Relaxed structures from a DFT study of Ga on Si's site next to interstitial K in SiO2 (P3221)

They can include metastable forms, forms that only their symmetry keeps from distorting, and reference structures, such as a clean host or a free molecule. Many lattices were held, and may come from another functional. Learned potentials proposed many of the starting structures, and made any amorphous part.

A supercell with the defect (1 Ga, 1 K, 96 O and 47 Si atoms, charge +1, net moment 1 μB), relaxed in HSE06:
145
Lattice="-12.2981 4.2602 0 -2.4596 -12.7805 0 7.3788 4.2602 10.8321" pbc="T T T"
Si -6.148 -10.557 0.02
Si -8.495 -6.276 0.013
Si -1.423 -2.235 0.012
Si -8.473 2.207 0.016
Si -13.156 -6.001 0.071
Si -10.991 -2.018 0.061
O -4.593 -10.423 0.468
O -2.164 -6.087 0.527
O -12.259 2.525 0.536
O -7.044 -6.014 0.652
O -9.546 -1.779 0.719
O -4.649 -1.81 0.676
O -11.86 -5.695 0.936
O -9.74 1.818 0.923
O -7.138 2.304 0.883
O -2.082 -10.833 0.992
O -7.091 -2.589 1.134
O -9.489 -6.802 1.174
O -4.613 -6.76 1.185
O -12.017 -2.486 1.213
O -2.268 -2.753 1.265
O -4.585 1.942 1.323
Si -11.151 2.04 1.642
Si -3.556 -10.707 1.681
Si -6.07 -6.512 1.833
Si -1.209 -6.492 1.76
Si -8.501 -2.276 1.837
Si -10.87 -6.497 1.936
Si -3.676 -2.258 1.876
Si -6.036 2.039 2.018
O 0.661 -3.597 2.31
O -1.505 0.654 2.327
O -11.538 -7.885 2.401
O -6.62 -7.867 2.497
O -1.723 -7.84 2.465
O -9.007 -3.621 2.563
O -4.282 -3.522 2.632
O -3.6 -9.575 2.816
O -1.259 -5.304 2.845
O 1.293 -1.095 2.781
O -6.365 0.644 2.757
O -8.337 -1.105 2.927
O -3.452 -1.033 2.892
O -6.035 -5.405 3.01
O -6.062 3.248 3.092
O -10.673 -5.546 3.208
Si -0.284 -4.195 3.476
Si -2.479 0.097 3.496
Si -10.06 4.246 3.511
Si -2.678 -8.49 3.582
Si -7.528 -8.419 3.713
Si -5.153 -4.281 3.727
Si -9.921 -4.232 3.742
Si -7.488 -0.004 3.717
O -1.161 -3.021 4.14
O 1.26 1.11 4.122
O -3.392 1.276 4.094
O -11.001 -3.143 4.229
O -3.63 -7.403 4.294
O -8.481 1.133 4.259
O -8.356 -7.229 4.424
O -6.131 -3.199 4.449
O 0.621 -4.867 4.617
O -1.765 -9.188 4.709
O -1.562 -0.499 4.681
O -9.172 3.6 4.691
O -4.18 -4.896 4.844
O -4.112 3.699 4.829
O -8.989 -4.709 4.982
O -6.711 -0.677 4.974
Si 1.221 -6.188 5.298
Si -1.09 -1.906 5.3
Si 1.231 2.201 5.31
Si -3.588 2.269 5.348
Si -8.57 2.28 5.39
Si -3.649 -6.285 5.459
Si -6.061 -2.015 5.527
Si -8.527 -6.133 5.601
O -9.609 -1.57 5.832
O 0.39 -1.792 5.911
O 2.721 2.374 5.887
O -2.174 -6.064 6.049
O -7.104 2.578 5.999
O -4.6 -1.746 6.103
O -2.189 2.493 6.099
O -7.121 -5.85 6.346
O -4.669 1.628 6.361
O 0.307 -6.676 6.546
O -2.066 -2.323 6.506
O 0.278 1.714 6.515
O 2.788 -2.488 6.6
O -4.637 -6.72 6.657
O -7.147 6.121 6.684
O -7 -2.685 6.757
Si -6.058 2.003 7.085
Si -1.149 -6.514 7.209
Ga -8.849 -2.349 7.2
Si 1.292 -2.287 7.157
Si -3.491 -2.178 7.201
Si 3.607 1.926 7.151
Si -1.143 1.996 7.215
Si -6.015 -6.368 7.399
O 0.756 -3.672 7.786
O -3.851 -3.62 7.817
O 3.166 0.499 7.753
O -6.644 0.673 7.775
O -1.596 -7.915 7.862
O -1.632 0.634 7.911
O 2.859 -8.097 7.981
O -4.08 5.086 8.114
O -5.812 3.103 8.224
O 1.261 -1.185 8.335
O 3.347 3.007 8.334
O -1.035 3.133 8.347
O -1.121 -5.393 8.371
O -3.501 -1.098 8.388
O -5.788 -5.191 8.516
O -8.11 -1.367 8.533
Si -0.145 -4.271 8.986
Si 2.259 -0.087 8.959
Si -7.386 -0.006 9.023
Si -0.077 4.235 9.012
Si -4.667 -4.151 9.083
Si -2.563 0.022 9.069
Si 4.297 4.071 9.056
Si -5.044 4.224 9.062
O 3.82 -3.294 9.702
O -1.036 -3.123 9.675
O -3.514 1.137 9.724
O 1.391 1.067 9.663
O -6.172 5.17 9.714
O -0.987 5.385 9.668
O 1.051 -7.53 9.817
K -7.652 -3.803 9.761
O -5.404 -2.905 9.821
O 0.814 -4.934 10.107
O 3.216 -0.756 10.07
O -6.28 -0.426 10.137
O -3.759 -4.86 10.182
O -1.655 -0.634 10.225
O 5.183 3.283 10.186
O -4.136 3.611 10.236
O 0.805 3.572 10.184
Si 3.736 -2.093 10.787
Si 1.299 2.181 10.82
